DFT results

In5PAs4 [I-4m2], +1.2% biaxial strain in the (001) plane by GFN1-xTB (tight binding) → energy relative to the unstrained structure 1.238 meV/atom, average in-plane stress (σxx + σyy)/2 (tensile > 0) 0.588 GPa
SnGeS4 [I-4] by HSE06 → heat of formation -0.39 eV/atom
zirconium titanium platinum silicide ZrTiPt2Si2 [P-4m2], -2.4% biaxial strain in the (100) plane, other dimensions held by PBEsol+SOC → computed direct gap Eg,dir 0.957 eV
cesium yttrium sulfide CsYS2 [R-3m] by HSE06+BSE → lowest direct exciton binding energy 0.418 eV, energy of the lowest optically active exciton 3.211 eV, refractive index at 589 nm including excitonic effects 2.404
beryllium magnesium telluride BeMg3Te4 [I-42m] by PBEsol → harmonic mean of the directional hole effective masses 0.378 m₀, arithmetic mean of the Voigt and Reuss shear moduli 15.62 GPa, E_Hill 41.61 GPa, C11 55.12 GPa, C12 34.40 GPa
copper chromium bromide Cu2CrBr6 [R-3] by rVV10 → frequency of the lowest Γ-point optical mode (negative values denote imaginary frequencies) 16.38 cm⁻¹
yttrium rhodium carbide YRhC2 [Amm2] by OFR2 → volume 13.1 Å3/atom
NaRa2O6Cl [Fm-3m] by r2SCAN → volume 13.9 Å3/atom
La-Rh-Zn-In compound La2Rh4Zn5In [Cmmm] by PET-OMat-S (machine-learned potential) → bulk modulus 98 GPa
Au2Zn4GeSi [P-6m2] by LDA (remark: doubtful) → density of states within about 0.2 eV of the Fermi energy 0.409 states/eV per atom
strontium bismuth molybdenum hydride Sr4BiMoH4 [Cmmm] by PBEsol (remark: doubtful: the cell and its end members may not have kept one structure) → excess enthalpy over a mechanical mixture of I4/mmm Sr2BiH2 and I4/mmm Sr2MoH2 -19.03 meV/atom
K5H4Cl [Immm] by HSE06 → computed energy gap 4.65 eV
Y-Ag-In compound YAgIn5 [P4/mmm] by r2SCAN+SOC → density of states within about 0.2 eV of the Fermi energy 0.408 states/eV per atom
BaSrCuSb2 [Cmc21] by HISS → density of states within about 0.2 eV of the Fermi energy 0.502 states/eV per atom
silver gallium telluride AgGaTe2 [I-42d] by PBEsol+D3(BJ) (remark: without LO-TO splitting) → highest Γ-point phonon frequency 221 cm⁻¹
gallium aluminum nitride GaAlN2 [C2/m] by HSE06 → computed energy gap 3.56 eV